Calculated properties

* C (Fd-3m), B migration by the interstitial mechanism, diamond-cubic, charge +1: HSE migration barrier in all three dimensions 0.59 eV